DFT results

| Compound | Case | Functional | Remark | Result |
|---|---|---|---|---|
| amorphous SiO₂ surface with an OH density of 4.1 nm⁻² | reaction [C4H9O3P]H* + MoCl5 → [C4H9O3P]MoCl4* + HCl at a full inhibitor layer of butylphosphonic acid (bound by BuPO3H2 + OH* → PC4H10O3* + H2O; 3.4 per nm²), 1.45 nm² periodic slab, gas held at 10 Pa | transition-state theory on rev-vdW-DF2//r2SCAN+rVV10 | not checked against measurements; an unconfirmed saddle; one patch of a glass that a learned potential made; the slab has a lower form; with estimated vibrations | Arrhenius activation energy of the reaction from the adsorbed state at 400 °C 0.52 eV; log10[k(400 °C)/s⁻¹] for the adsorbed precursor state reacting 8.3; log10 γ (γ = reaction probability per collision) at 400 °C -5.4 |
| model ruthenium native oxide, disordered RuO₂ on Ru(0001), OH density 3.8 per nm² | reaction O-H* + HfCl4 → O-HfCl3* + HCl at a full inhibitor layer of (dimethylamino)trimethylsilane (bound by SiMe3(NMe2) + H* → SiC3H9* + C2H7N; 2.5 per nm²), 1.57 nm² periodic slab, gas held at 10 Pa | transition-state theory on rev-vdW-DF2//r2SCAN+rVV10 | not checked against measurements; from a constrained structure, not a true saddle; its electronic state is in doubt; one patch of a glass that a learned potential made; other bonds change too; the inhibitors move aside, over an unknown barrier; the top may be a constrained point on the way into the layer; with estimated vibrations | Arrhenius activation energy of the reaction from the adsorbed state at 250 °C 0.93 eV; log10[k(250 °C)/s⁻¹] for the adsorbed precursor state reacting 3.1; log10 γ (γ = reaction probability per collision) at 250 °C -13.4 |
| amorphous Ta₂O₅ surface with an OH density of 4.7 nm⁻² | reaction O-H* + HfCl4 → O-HfCl3* + HCl at a full inhibitor layer of (dimethylamino)trimethylsilane (bound by SiMe3(NMe2) + H* → SiC3H9* + C2H7N; 3.9 per nm²), less one molecule per cell,, 1.27 nm² periodic slab, gas held at 10 Pa | transition-state theory on HSE06-D3(BJ)//r2SCAN+rVV10 | not checked against measurements; one patch of a glass that a learned potential made; the slab has a lower form; with estimated vibrations | Arrhenius activation energy of the reaction from the adsorbed state at 250 °C 1.02 eV; log10[k(250 °C)/s⁻¹] for the adsorbed precursor state reacting 3.3; log10 of the reverse rate constant in s⁻¹ at 250 °C 11.7; log10 γ (γ = reaction probability per collision) at 250 °C -4.8 |
| amorphous Al₂O₃ at a coverage of 7.2 OH/nm² after conversion of one O-H* site to O-Ru(CO)₃(tmm·H)* by Ru(tmm)(CO)₃ with no gaseous byproduct | reaction Ru(CO)3(tmm·H)* + H2 → Ru(CO)2(tmm·H)(H2)* + CO, 1.11 nm² periodic slab, gas held at 10 Pa | transition-state theory on ωB97M-V//r2SCAN+rVV10 | not checked against measurements; a higher saddle may lie on the way; a lower path may exist; one patch of a glass that a learned potential made; the ligand could probably leave far faster unaided; the precursor's own reaction is doubtful; the saddle covers only part of the step; the saddle may be that of another motion; the slab has a lower form; with estimated vibrations | Arrhenius activation energy of the reaction from the adsorbed state at 250 °C 1.25 eV; log10[k(250 °C)/s⁻¹] for the adsorbed precursor state reacting 2.3; log10 of the reverse rate constant in s⁻¹ at 250 °C 8.5; log10 γ (γ = reaction probability per collision) at 250 °C -10.4 |
| amorphous HfO2 with 6.7 OH per nm² | reaction [C2H5O]* + HfCl4 → Cl* + [C2H5O]HfCl3 at a full inhibitor layer of ethanol (bound by EtOH + OH* → C2H5O* + H2O; 5.9 per nm²), less one molecule per cell,, 1.19 nm² cell, gas at 10 Pa | transition-state theory on ωB97M-V//r2SCAN+rVV10 | not checked against measurements; from a constrained structure, not a true saddle; one patch of a glass that a learned potential made; the top may be a constrained point on the way into the layer; with estimated vibrations | Arrhenius activation energy of the reaction from the adsorbed state at 250 °C 0.12 eV; log10[k(250 °C)/s⁻¹] for the adsorbed precursor state reacting 10.9; log10 γ (γ = reaction probability per collision) at 250 °C -0.4 |
| clean TiN (100) facet | reaction [C2H5O]* + Mo(PhEt)2 → [C2H5O]Mo(PhEt)* + PhEt (Mo(PhEt)2 = bis(ethylbenzene)molybdenum) at a full inhibitor layer of ethanol (bound by EtOH → C2H5O* + ½ H2; 6.7 per nm²), less one molecule per cell,, 1.78 nm² periodic slab, gas held at 10 Pa | transition-state theory on rev-vdW-DF2//r2SCAN+rVV10 | not checked against measurements; an unconfirmed saddle; with estimated vibrations | Arrhenius activation energy of the reaction from the adsorbed state at 250 °C 2.57 eV; log10[k(250 °C)/s⁻¹] for the adsorbed precursor state reacting -11.9; log10 of the reverse rate constant in s⁻¹ at 250 °C 6.5; log10 γ (γ = reaction probability per collision) at 250 °C -24.4 |
| bare W(110) | reaction Hf(OtBu)4 → C16H35HfO4* + H* (by C-H scission; Hf(OtBu)4 = tetrakis(tert-butoxo)hafnium) at a full inhibitor layer of 3-hexyne (bound by hexyne → C6H9* + ½ H2; 3.4 per nm²), less one molecule per cell,, 1.48 nm² cell, gas at 10 Pa | transition-state theory on r2SCAN+rVV10 | not checked against measurements; an unconfirmed saddle; with estimated vibrations | Arrhenius activation energy of the reaction from the adsorbed state at 250 °C 0.78 eV; log10(A / s⁻¹) for the reaction from the adsorbed state at 250 °C 9.7; log10[k(250 °C)/s⁻¹] for the adsorbed precursor state reacting 2.2; log10 of the reverse rate constant in s⁻¹ at 250 °C 3.2; log10 γ (γ = reaction probability per collision) at 250 °C -9.4 |
| Si(100)-p(2×2) (bare surface, buckled dimers) | reaction SiCl4 → SiCl3* + Cl*, 1.18 nm² periodic slab, gas held at 10 Pa | transition-state theory on optB88-vdW//r2SCAN+rVV10 | r2SCAN+rVV10 missed its lab check on sticking probabilities; a lower path may exist; the path was followed in a higher electronic state; with estimated vibrations | Arrhenius activation energy of the reaction from the adsorbed state at 250 °C 0.36 eV; log10[k(250 °C)/s⁻¹] for the adsorbed precursor state reacting 9.2; log10 of the reverse rate constant in s⁻¹ at 250 °C -7.4; log10 γ (γ = reaction probability per collision) at 250 °C -2.2 |
| bare Cu(111) surface | reaction Hf(OtBu)4 → C16H35HfO4* + H* (by C-H scission; Hf(OtBu)4 = tetrakis(tert-butoxo)hafnium) at a full inhibitor layer of butanethiol (bound by BuSH → C4H9S* + ½ H2; 6.1 per nm²), 1.48 nm² periodic slab, gas held at 10 Pa | transition-state theory on optB88-vdW//r2SCAN+rVV10 | not checked against measurements; a surface atom is drawn up, over an unknown barrier; from a constrained structure, not a true saddle; with estimated vibrations | Arrhenius activation energy of the reaction from the adsorbed state at 250 °C 3.82 eV; log10[k(250 °C)/s⁻¹] for the adsorbed precursor state reacting -25.2; log10 γ (γ = reaction probability per collision) at 250 °C -38.5 |
| bare Mo(110) surface | reaction Hf(OiPr)4 → C12H27HfO4* + H* (by C-H scission; Hf(OiPr)4 = tetraisopropoxohafnium), 1.54 nm² periodic slab, gas held at 10 Pa | transition-state theory on optB88-vdW//r2SCAN+rVV10 | r2SCAN+rVV10 missed its lab check on sticking probabilities; with estimated vibrations | Arrhenius activation energy of the reaction from the adsorbed state at 250 °C 0.53 eV; log10[k(250 °C)/s⁻¹] for the adsorbed precursor state reacting 7.5; log10 of the reverse rate constant in s⁻¹ at 250 °C 1.3; log10 γ (γ = reaction probability per collision) at 250 °C 0.0 |
| Cu2O(100) with 5.6 bridging OH per nm² (a model of copper's native oxide) | reaction C5H7O2* + H2O → Hacac + OH* at a full inhibitor layer of acetylacetone (enol) (bound by Hacac + OH* → C5H7O2* + H2O; 2.8 per nm²), 1.43 nm² cell, gas at 10 Pa | transition-state theory on HSE06-D3(BJ)//r2SCAN+rVV10 | r2SCAN+rVV10 missed its lab check on layers' densities and losses; a higher saddle may lie on the way; the saddle covers only part of the step; the top comes before the co-reactant splits | Arrhenius activation energy of the reaction from the adsorbed state at 250 °C 1.12 eV; log10[k(250 °C)/s⁻¹] for the adsorbed precursor state reacting 1.8; log10 of the reverse rate constant in s⁻¹ at 250 °C 2.6; log10 γ (γ = reaction probability per collision) at 250 °C -11.1 |
| bare Ru(0001) | reaction Hf(NMe2)4 → C8H23HfN4* + H* (by C-H scission; Hf(NMe2)4 = tetrakis(dimethylamido)hafnium) at a full inhibitor layer of C6H6 (bound by C6H6 → C6H6*; 2.5 per nm²), 1.57 nm² cell, gas at 10 Pa | transition-state theory on optB88-vdW//r2SCAN+rVV10 | not checked against measurements; includes a rearrangement of the surface; the inhibitors move aside, over an unknown barrier; with estimated vibrations | Arrhenius activation energy of the reaction from the adsorbed state at 250 °C 1.33 eV; log10[k(250 °C)/s⁻¹] for the adsorbed precursor state reacting -4.2; log10 of the reverse rate constant in s⁻¹ at 250 °C 5.2; log10 γ (γ = reaction probability per collision) at 250 °C -15.2 |
| amorphous Si₃N₄ with 4.3×10¹⁴ cm⁻² NH₂ and 4.3×10¹⁴ cm⁻² NH | reaction [C2H3O2]* + Ru(PhEt)(Et-chd) → [C2H3O2]Ru(PhEt)* + Et-chd (Ru(PhEt)(Et-chd) = (1-ethyl-1,4-cyclohexadiene)(ethylbenzene)ruthenium) at a full inhibitor layer of acetic acid (bound by AcOH + NH2* → C2H3O2* + NH3; 4.3 per nm²), 1.16 nm² periodic slab, gas held at 10 Pa | transition-state theory on ωB97M-V//r2SCAN+rVV10 | not checked against measurements; crowded by its periodic images; from a constrained structure, not a true saddle; its edge-sharing tetrahedra may be unusually reactive; one patch of a glass that a learned potential made; the products lie above the transition state; the slab has a lower form; with estimated vibrations | Arrhenius activation energy of the reaction from the adsorbed state at 250 °C 2.66 eV; log10[k(250 °C)/s⁻¹] for the adsorbed precursor state reacting -10.2 |
| hydroxylated monoclinic ZrO₂ (-111) surface with a bridging OH density of 4.5 nm⁻² | reaction O-H* + Zr(NMe2)4 → O-Zr(NMe2)3* + HNMe2 (Zr(NMe2)4 = tetrakis(dimethylamido)zirconium), 1.33 nm² periodic slab, gas held at 10 Pa | transition-state theory on HSE06-D3(BJ)//r2SCAN+rVV10 | r2SCAN+rVV10 missed its lab check on sticking probabilities; a lower path may exist; includes a rearrangement of the surface | Arrhenius activation energy of the reaction from the adsorbed state at 250 °C 0.38 eV; log10[k(250 °C)/s⁻¹] for the adsorbed precursor state reacting 9.7 |
| clean NiAl (110) facet | reaction RuCp2 → C10H9Ru* + H* (by C-H scission; RuCp2 = bis(cyclopentadienyl)ruthenium), 0.92 nm² periodic slab, gas held at 10 Pa | transition-state theory on optB88-vdW//r2SCAN+rVV10 | r2SCAN+rVV10 missed its lab check on sticking probabilities | Arrhenius activation energy of the reaction from the adsorbed state at 250 °C 0.88 eV; log10[k(250 °C)/s⁻¹] for the adsorbed precursor state reacting 4.1; log10 of the reverse rate constant in s⁻¹ at 250 °C 6.6; log10 γ (γ = reaction probability per collision) at 250 °C -5.9 |
| Si0.5Ge0.5(100)-(2×1), with one Cl on each dimer atom | reaction Cl* + SiH2Cl2 → H* + SiHCl3, 1.22 nm² cell, gas at 10 Pa | transition-state theory on optB88-vdW//r2SCAN+rVV10 | r2SCAN+rVV10 missed its lab check on sticking probabilities; one random arrangement of the alloy | Arrhenius activation energy of the reaction from the adsorbed state at 250 °C 1.25 eV; log10[k(250 °C)/s⁻¹] for the adsorbed precursor state reacting -0.7; log10 of the reverse rate constant in s⁻¹ at 250 °C -2.8; log10 γ (γ = reaction probability per collision) at 250 °C -14.0 |
| amorphous WO₃ with an OH density of 4.1 nm⁻², as a model of native W oxide | reaction [C4H9O3P]H* + MoCl5 → [C4H9O3P]MoCl4* + HCl at a full inhibitor layer of butylphosphonic acid (bound by BuPO3H2 + OH* → PC4H10O3* + H2O; 1.4 per nm²), less one molecule per cell,, 1.46 nm² periodic slab, gas held at 10 Pa | transition-state theory on HSE06-D3(BJ)//r2SCAN+rVV10 | not checked against measurements; from a constrained structure, not a true saddle; one patch of a glass that a learned potential made; the true top may be higher; with estimated vibrations | Arrhenius activation energy of the reaction from the adsorbed state at 400 °C 0.69 eV; log10[k(400 °C)/s⁻¹] for the adsorbed precursor state reacting 8.0; log10 γ (γ = reaction probability per collision) at 400 °C -0.3 |
| amorphous MoO₃ with 4.1 OH/nm² (model of the native oxide on Mo) | reaction O-H* + HfCl4 → O-HfCl3* + HCl at a full inhibitor layer of (dimethylamino)trimethylsilane (bound by SiMe3(NMe2) + H* → SiC3H9* + C2H7N; 2.7 per nm²), 1.46 nm² periodic slab, gas held at 10 Pa | transition-state theory on optB88-vdW//r2SCAN+rVV10 | not checked against measurements; a surface atom is drawn up, over an unknown barrier; from a constrained structure, not a true saddle; one patch of a glass that a learned potential made; the products lie above the transition state; with estimated vibrations | Arrhenius activation energy of the reaction from the adsorbed state at 250 °C 0.55 eV; log10[k(250 °C)/s⁻¹] for the adsorbed precursor state reacting 7.8; log10 γ (γ = reaction probability per collision) at 250 °C -2.6 |
| amorphous InGaZnO₄ surface with an OH density of 6.9 nm⁻² | reaction O-H* + HfCl4 → O-HfCl3* + HCl at a full inhibitor layer of aniline (bound by aniline + OH* → C6H6N* + H2O; 4.3 per nm²), less one molecule per cell,, 1.16 nm² periodic slab, gas held at 10 Pa | transition-state theory on rev-vdW-DF2//r2SCAN+rVV10 | not checked against measurements; from a constrained structure, not a true saddle; one patch of a glass that a learned potential made; the slab has a lower form; with estimated vibrations | Arrhenius activation energy of the reaction from the adsorbed state at 250 °C 0.90 eV; log10[k(250 °C)/s⁻¹] for the adsorbed precursor state reacting 4.4; log10 γ (γ = reaction probability per collision) at 250 °C -4.6 |
| bare Co(0001) | reaction [C5H7O2]* + HfCl4 → Cl* + [C5H7O2]HfCl3* at a full inhibitor layer of acetylacetone (enol) (bound by Hacac → C5H7O2* + ½ H2; 2.7 per nm²), less one molecule per cell,, 1.47 nm² cell, gas at 10 Pa | transition-state theory on r2SCAN+rVV10 | not checked against measurements; a higher saddle may lie on the way; from a constrained structure, not a true saddle; with estimated vibrations | Arrhenius activation energy of the reaction from the adsorbed state at 250 °C 0.36 eV; log10(A / s⁻¹) for the reaction from the adsorbed state at 250 °C 13.1; log10[k(250 °C)/s⁻¹] for the adsorbed precursor state reacting 9.6; log10 of the reverse rate constant in s⁻¹ at 250 °C 10.6; log10 of the site-normalized forward reaction rate in s⁻¹ at 250 °C, treating the reaction as irreversible 4.1 |